Simulation summary

At the PBEsol on HSE06 geometries level, a substitutional Au impurity paired with a F interstitial defect in Si (charge 0, spin 1, about Cs symmetry, nucleus: Si with 3 Si at 2.33 to 2.34 Å and 1 Au at 2.43 Å, with the most spin, mean of 3 alike) (remark: the ground state is unsure; the isotropic part lacks core polarization) shows an isotropic HFCC of ²⁹Si of -32.9 MHz and an anisotropic part b of the silicon-29 hyperfine interaction (where A∥ = a + 2b) of -12.7 MHz.